DFT results

[DFT (PBEsol)] Ca2CdO3 (Immm): bulk modulus = 123 GPa
[optPBE-vdW] tetragonal CaPtAu2 (P4/mmm): bulk modulus = 102 GPa
[DFT (PBEsol)] orthorhombic Ba2Co3IrAs4 (C222) (remark: doubtful: it relaxed to a cell whose proportions differ from the given one's by over 8%): bulk modulus = 85 GPa
[PET-OMAD-S (machine-learned potential)] orthorhombic Sc6Li2CdGa3 (Immm): bulk modulus = 65 GPa
[PET-OMat-S (machine-learned potential)] orthorhombic ordered Mg0.5Cd0.5S0.25Se0.5Te0.25 (Amm2): bulk modulus = 43 GPa
[PET-OMAD-S (machine-learned potential)] tetragonal WPt2Cu (P4/mmm): bulk modulus = 232 GPa
[PET-OMat-S (machine-learned potential)] Zr2WTi3 (R-3m): bulk modulus = 112 GPa
[PET-OMat-S (machine-learned potential)] Sr2PdAgP2 (P-6m2): bulk modulus = 62 GPa
[PET-OMAD-S (machine-learned potential)] tetragonal InGa2Bi3 (I-4m2): bulk modulus = 38 GPa
[DFT (PBEsol)] tetragonal Sc2NbZn (P4/mmm): bulk modulus = 92 GPa
[rVV10] orthorhombic YGaTe3 (Cmc2_1): bulk modulus = 27 GPa
[DFT (r2SCAN)] tetragonal Ir3Si (I4/mcm): bulk modulus = 326 GPa
[DFT (LDA)] monoclinic Pb3SnTe4 (C2/m): bulk modulus = 49 GPa
[MACE-MPA-0 (machine-learned potential)] rhombohedral Cs3NbSe3Te (R3m): bulk modulus = 12 GPa
[PET-MAD-S 1.6 (machine-learned potential)] tetragonal ScPt2Zn (I4/mmm): bulk modulus = 160 GPa
[SevenNet-l3i5 (machine-learned potential)] trigonal Ta8SiC3 (P-3m1): bulk modulus = 206 GPa
[DFT (PBEsol)] orthorhombic Zn2Cd3In2S8 (F222): bulk modulus = 50 GPa
[DFT (PBEsol)] monoclinic Ga2Al2Bi3Sb (C2): bulk modulus = 45 GPa
[SevenNet-0 (machine-learned potential)] monoclinic LuInO2F2 (Pc): bulk modulus = 120 GPa
[DFT (PBEsol)] rhombohedral CoRhF6 (R-3): bulk modulus = 42 GPa
[DFT (PBEsol)] NiSnSb (Pmn21): bulk modulus = 91 GPa
[DFT (PBEsol)] rhombohedral ordered Cd0.75Hg0.25Se0.25Te0.75 (R3m): bulk modulus = 43 GPa
[DFT (PBEsol)] monoclinic Ba5AsP7 (Cm): bulk modulus = 40 GPa
[PET-OMAD-S (machine-learned potential)] tetragonal TaCuGe2 (P4/mmm): bulk modulus = 145 GPa